Q: What does HSE06 on r2SCAN+rVV10 geometries give for polar orthorhombic ZrO2 (space group Pca2_1) with 6.25% of the cations replaced by La and 3.12% of the anions replaced by H (stress-free, one quasi-random Zr30La2O62H2 cell, uniform polarization reversal with oxygen crossing the cation planes, through Pbcm) (remark: not checked against measurements)?
A: The energy barrier for polarization reversal is 154.2 meV per formula unit.

Q: What does ωB97M-V with measured sublimation enthalpies give for the reaction WO2Cl2(g) + 3/2 HCHO(g) → W(s) + 3/2 CO2(g) + 2 HCl(g) + 1/2 H2O(g) (remark: this method missed its lab check)?
A: The reaction enthalpy ΔH at T = 298 K is -0.82 eV.

Q: What does LAK on r2SCAN geometries give for an H atom (neighbours Ga at 1.62 Å (which has 3 O), Zn at 1.90 Å (3 O); nearest O at 2.78 and 2.78 Å) at an O vacancy holding one H (charge -1; as H on metal; the missing O was bonded to 2 Ga and 1 Zn; nearest metals Ga at 1.6 Å, Zn at 2.0 Å, Ga at 2.9 Å, Zn at 3.0 Å and Zn at 3.3 Å) in amorphous oxide of Ga and Zn in the atomic ratio 1:5 (remark: such values missed their lab check, which had only other elements; a learned potential made the glass; metals trap two of the electrons, and in HSE06 such forms are almost never as stable as charge +1)?
A: The ²H quadrupole coupling constant C_Q is 0.066 MHz and the EFG asymmetry parameter η is 0.28.

Q: What does HSE06 give for a complex of one oxygen vacancy and 2 hydrogen atoms near the interface of amorphous Al2O3 with the β-Ga2O3(-201) substrate (3.3 Å into the β-Ga2O3 from interface 1) (remark: one site in one model; the passivant doesn't stay bonded at the defect; not checked against measurements)?
A: The binding energy (positive if bound) relative to 2 free H atoms (Fermi level at the VBM of β-Ga2O3) is 9.41 eV.

Q: What does rev-vdW-DF2 give for the band of the Si-N stretch of NH2 bonded to Hf and Si (2 modes per cell) at the reacting site after the step N-HfCl(NH2)2* + NH3 → N-Hf(NH2)3* + HCl (earlier: HfCl4 binds at N-H and loses Cl as HCl, then NH3 replaces the grafted group's Cl with NH2, releasing HCl (twice)) on β-Si3N4(0001) with 6.0 NH2 and 6.0 NH per nm² (1.5 nm² cell) (remark: the product may have lower forms)?
A: The mean length of the bonds involved in the stretch is 1.779 Å.

Q: What does DD-PBE0 on HSE06 geometries give for a defect pair of Ta replacing Zr and Mg replacing Zr in m-ZrO2 (charge 0, spin 1/2, about C1 symmetry, nucleus: Zr with 7 O at 2.03 to 2.27 Å, 2.2 Å from the atom with the most spin) (remark: this charge is never the stable one; the isotropic part is numerically unsure by about 3 MHz; the isotropic part lacks core polarization)?
A: The isotropic hyperfine parameter a for zirconium-91 is 10.7 MHz.

Task: estimate the r2SCAN on r2SCAN+rVV10 geometries result for an O atom (in CH3O3S; bonded to S) of the adsorbed product of the step OH* + MeSO3H → O3SMe* + H2O on anatase TiO2(001) hydroxylated to 4.7 terminal OH groups/nm² (coverage 0.78 per nm²) (remark: the real surface's full reconstruction is left out; the product may have lower forms).
Answer: ground-state partial charge on O from Bader analysis -1.30 e, Bader atomic charge q(O) in the core-hole final state, hole charge counted -0.72 e and increase in the adsorbate's Bader electron population with the core hole (an overestimate of the charge transfer) 0.18

Task: estimate the r2SCAN+rVV10 result for a surface Ga atom (bonded to 3 N, and to Cl of the adsorbate; 0.1 Å below the adsorbate-free surface's top heavy atom) beside reacted AlCl3 (split into AlCl2 (on Ga and N) and Cl (on Ga)) on bare GaN(10-10) (coverage 1.01 per nm²) (remark: other products may be lower).
Answer: minimum Ga–N bond length 1.90 Å, length of the longest gallium–nitrogen bond 1.92 Å and interatomic distance of the Ga-Cl bond (substrate to adsorbate) 2.49 Å

Task: estimate the harmonic transition-state theory on RPBE//rev-vdW-DF2 result for NH3* → NH2* + H* on EtCp-precovered Ru(10-15) (1.8 EtCp/nm²) (1.69 nm² cell) (remark: any barrier to entering the layer is left out).
Answer: log10 of the unblocked reaction probability per gas-surface encounter at 300 °C (no blocking by the layer) -7.9

Q: What does HSE06 on r2SCAN+rVV10 geometries give for Sr:HfO2 in the antipolar Pbca phase, 6.25 cation% Sr, with compensating V_O on 3.12% of O sites (clamped to the polar phase's (001) plane at +2% biaxial strain, in its own lowest orientation, one quasi-random Hf30Sr2O62 cell) (remark: not checked against measurements)?
A: The HOMO energy relative to the polar Pca2_1 film, anion-aligned is -0.12 eV and the conduction-band-minimum shift from the polar Pca21 film's value, anion-aligned is 0.63 eV.

Q: What does BEEF-vdW on rev-vdW-DF2 geometries give for an ordered monolayer of the phosphonic acid C4H11O3P (R-PO(OH)2 → RPO3H* + ½ H2, R = butyl) on unmodified titanium (0001) (3.37 molecules per nm², 1 per cell) (remark: this kind of calculation missed its lab check; r2SCAN+rVV10's magnetism here may be an artefact; such changes were mostly too negative; a packing that reacted further is lower, so the layer may not last; without spin, though the layer may be magnetic)?
A: The overlayer-induced change in work function ΔW is -1.82 eV.

Task: estimate the r2SCAN result for an In atom (bonded to 5 O; to 6 O without the defect; 2.61 Å from the defect) at two interstitial H from a split H2 (charge 0; as one H on metal and a hydroxyl; the metals nearest to either H are Zn at 1.8 Å, In at 2.0 Å, Zn at 2.5 Å, In at 2.6 Å and In at 2.6 Å) in amorphous oxide of In and Zn in the atomic ratio 2:1 (remark: not checked against measurements; a learned potential made the glass; with the core hole its sign may differ).
Answer: In 1s BE shift (initial state only) vs. mean In BE of the defect-free film 0.40 eV and initial-state In 1s core-level binding energy shift relative to the same atom in the defect-free structure 0.30 eV

Task: estimate the harmonic transition-state theory on r2SCAN+rVV10//rev-vdW-DF2 result for the reaction cyclo[C(CH)CCHCHCH]* → cyclo[CCCHCHCH]* + CH* on Si-terminated ZrSi2(021) (axes c < a < b) (remark: the same calculation in rev-vdW-DF2 missed its lab check on barriers; a much lower path may exist).
Answer: log10(k1/s⁻¹), forward step, T = 200 °C -8.1, log10(k1/s⁻¹), forward step, T = 300 °C -4.3, log10(k1/s⁻¹), forward step, T = 400 °C -1.6 and log10 of the backward rate constant in site⁻¹ s⁻¹ at 300 °C and unit coverages -4.8

Q: What does r2SCAN give for an In atom (neighbours O at 2.07, 2.10, 2.14, 2.25 and 2.31 Å; nearest metal Ga at 3.28 Å; 3.21 Å from the defect) at an O vacancy (charge +2; the missing O was bonded to 3 In; nearest metals In at 2.7 Å, In at 2.7 Å, Ga at 2.8 Å, In at 2.9 Å and In at 3.2 Å) in amorphous oxide of In and Ga in the atomic ratio 1:1 (remark: such values missed their lab check, which had only other elements; a learned potential made the glass)?
A: The ¹¹⁵In nuclear quadrupole coupling constant (C_Q) is 162 MHz and the EFG asymmetry parameter η is 0.18.

Q: What does r2SCAN give for Ge migration by the vacancy mechanism in Ta2N in P-31m (on Ta's site, paired with a vacancy of Ta) (remark: not checked against measurements; activation energies built on it missed their lab check)?
A: The activation energy for migration in the [001] direction is 3.89 eV, the upper bound on the migration barrier for three-dimensional diffusion is 3.90 eV and the highest saddle-point energy for solute jumps, relative to the most stable solute–vacancy pair is 3.89 eV.

Task: estimate the binary-encounter-Bethe (BEB) theory on G0W0 levels//ωB97X-D3(BJ) result for gaseous ZnCp (name: (cyclopentadienyl)zinc) (remark: not checked against measurements).
Answer: Maxwellian electron-impact ionization rate coefficient at Te = 2 eV 9.1e-16 m³/s, Maxwellian electron-impact ionization rate coefficient at Te = 3 eV 5.3e-15 m³/s, Maxwellian electron-impact ionization rate coefficient at Te = 5 eV 2.6e-14 m³/s and Maxwellian electron-impact ionization rate coefficient at Te = 10 eV 1.2e-13 m³/s

Q: What does r2SCAN+rVV10 on r2SCAN geometries give for interstitial Ag in amorphous GeSe2 (charge +1, Fermi level at mid-gap, mean over cells' lowest sites) (remark: not checked against measurements; a learned potential made the glass; the guest binds to a flaw of the glass in some cells; the glass settled further in some cells)?
A: The solution energy relative to bulk Ag is 0.18 eV and the solution energy referenced to the isolated Ag atom is -2.99 eV.

Task: estimate the r2SCAN+rVV10 result for initially bare 4H-SiC(11-20), after adsorbing 1.9 Cl per nm² (1.07 nm² cell) (remark: from a provisional projection).
Answer: initial-state average ICOHP of the back bonds to C left unbroken, for surface Si that gains 1 added Cl neighbors -8.46 eV and final-state average ICOHP of the unbroken back bonds to C of surface Si atoms having 1 added Cl neighbors -7.44 eV

Q: What does HISS give for H interstitial near the amorphous Al2O3/amorphous Si3N4 interface (4.0 Å into the amorphous Si3N4 from interface 2, bonded to 1 N at charge +1, bonded to 1 N at charge -1, Fermi level at the VBM of amorphous Si3N4, against H2 molecules) (remark: one site in one model; not checked against measurements)?
A: The defect formation energy in charge state +1 is -3.75 eV.

Q: What does rev-vdW-DF2 give for an ordered monolayer of the amine C10H6F17N (R-NH2 → RNH2*, R = 1H,1H,2H,2H-perfluorodecyl) on bare MgO(100) (2.84 molecules per nm², 1 per cell) (remark: not checked against measurements)?
A: The ΔE_rxn per molecule (vs uncoated surface + gas, negative if favourable) is -1.41 eV and the monolayer formation energy per unit area from the uncoated surface and the gas (negative if favourable) is -4.0 eV/nm².

Task: estimate the rev-vdW-DF2 result for the reaction ScCp2Cl* + H* → ScCp2* + HCl* on Al/Sc-terminated Al3Sc(111) precovered with 10.3 H per nm² (2.03 nm² cell) (remark: this method missed its lab check on clean surfaces' barriers; the saddle has no imaginary mode on a rigid slab).
Answer: activation barrier from reactants adsorbed at infinite separation 1.78 eV

Q: What does HISS give for F-decorated O vacancy near the interface of amorphous La2O3 on amorphous SiO2 (0.5 Å into the amorphous La2O3 from interface 1) (remark: one site in one model; includes a wider rearrangement of the stack; the same calculation in HSE06 missed its lab check)?
A: The Fermi level above the amorphous La2O3 VBM at which charge states +1 and -1 have equal formation energy is 3.98 eV.

Q: What does r2SCAN+rVV10 with HSE06 band edges give for interstitial Ta in stibnite Sb2S3 in Pnma (remark: a lower state may be missing; a further charge may be stable)?
A: The maximum stable charge state is 5 e and the lower limit of the stable charge states is -3 e.

Task: estimate the r2SCAN+rVV10 result for the reaction N-H* + Hf(NMe2)4 → N-Hf(NMe2)3* + HNMe2 (first ligand exchange) on θ-phase TaN(0001) with one monolayer of NH occupying the lattice sites of the next N layer (0.89 nm² cell) (remark: this method missed its lab check on barriers; a higher saddle may lie on the way; crowded by its periodic images; includes a rearrangement after desorption; its electronic state is in doubt).
Answer: overall kinetic barrier for reaction and desorption (largest cumulative climb between any state and a later one) 0.57 eV